First-principles data

## trigonal BeCdHgSe₃ in #156
GLLB-SC results
CBM effective mass: 0.09 m0

## LiSc2BiO6 in R3, -1.5% biaxial strain in the (0001) plane
DFT (PBEsol) results
CBM effective mass: 0.72 m0

## trigonal CdF₆Pt in #163
DFT (PBEsol) results
CBM effective mass: 1.60 m0

## BaAlInPo4 in P4222
SOGGA results
remark: doubtful: the gap is so narrow that the bands may be inverted
CBM effective mass: 0.19 m0

## ZrTi3Pt4In2Sb2 in C2, on the lattice of ZrTi3Ni4In2Sb2
DFT (PBEsol) results
remark: doubtful
CBM effective mass: 0.57 m0

## tetragonal AgInSe₂ in #84, -1% uniaxial deformation along [100]
vdW-DF2 results
CBM effective mass: 0.39 m0

## In5AlAs2P4 in P1, +1% biaxial strain in the (010) plane, other dimensions held
DFT (PBEsol) results
CBM effective mass: 0.05 m0

## orthorhombic Al₅As₃PSb in #44, at the lattice parameters of Ga₅PAs₃Sb
rev-vdW-DF2 results
remark: doubtful
CBM effective mass: 0.36 m0

## trigonal Bi₂O₆Ra in #162, at the lattice parameters of RaSb₂O₆
LAK results
CBM effective mass: 0.40 m0

## PbBeSTe in I-4m2
r²SCAN+rVV10 results
remark: doubtful
CBM effective mass: 0.31 m0

## trigonal MgSe₂Zn in #156
DFT (r2SCAN) results
CBM effective mass: 0.16 m0

## orthorhombic Al₂LaO₆Sc in #44
DFT (PBEsol) results
CBM effective mass: 1.59 m0

## rhombohedral At₃P in #148, +1.5% equibiaxial strain in (0001)
HSE06+D3(BJ) results
remark: doubtful
CBM effective mass: 0.36 m0

## tetragonal Ga₂S₃ in #109, +2% uniaxial deformation along [001], cell otherwise fixed
DFT (r2SCAN) results
CBM effective mass: 0.30 m0

## beta-Li3N in P63/mmc
DFT (r2SCAN) results
CBM effective mass: 0.35 m0

## monoclinic BrCl₄InK₄ in #8, -2.4% equibiaxial strain in (001)
SOGGA results
remark: doubtful
CBM effective mass: 0.59 m0

## SiO2 in Cc, +0.75% biaxial strain in the (001) plane
SCAN+rVV10 results
CBM effective mass: 0.57 m0
observed: SiO2 (amorphous): electron mass 0.5 m_e (film, tunnelling effective mass, thermally grown thin oxide, Fowler-Nordheim tunnelling)

## trigonal AgScSe₂ in #164
DFT (r2SCAN) results
CBM effective mass: 0.57 m0

## triclinic C₁₀H₆Se₂ in #2
r²SCAN+rVV10 results
CBM effective mass: 1.35 m0

## CuBiO2 in Pma2
r²SCAN+D3(BJ) results
remark: doubtful
CBM effective mass: 0.59 m0

## orthorhombic O₄TaY in #36
BEEF-vdW results
CBM effective mass: 1.66 m0

## orthorhombic CI₂Se₄ in #33, under an applied pressure of 2 GPa
r²SCAN+D3(BJ) results
CBM effective mass: 0.42 m0

## tetragonal Al₂GeS in #122, under an applied pressure of 6 GPa
DFT (PBEsol) results
CBM effective mass: 0.27 m0

## orthorhombic GeSi₅ in #21, +3% equibiaxial strain in (001)
DFT (r2SCAN) results
remark: doubtful: the gap is so narrow that the bands may be inverted
CBM effective mass: 0.27 m0

## triclinic C₂N₂Se₂Sn in #2, under an applied pressure of 3 GPa
rev-vdW-DF2 results
CBM effective mass: 0.97 m0

## triclinic C₂₂H₁₂N₂O₂S in #2, under an applied pressure of 1 GPa
PBEsol+D3(BJ) results
remark: doubtful
CBM effective mass: 4.23 m0

## orthorhombic AlBN₂ in #25, under an applied pressure of 2 GPa
rev-vdW-DF2 results
CBM effective mass: 0.49 m0

## orthorhombic Cs₂HfNa₂Te₄ in #21
MN15-L results
remark: doubtful
CBM effective mass: 1.31 m0

## orthorhombic AgCa₂GaS₄ in #31
DFT (PBEsol) results
CBM effective mass: 0.27 m0

## tetragonal BeCdO₄Si in #82
DFT (PBEsol) results
CBM effective mass: 0.41 m0

## orthorhombic C₁₄H₉I in #62
r²SCAN+D4+SOC results
CBM effective mass: 2.11 m0

## AuRhSe2 in P63/mmc
LAK results
CBM effective mass: 0.33 m0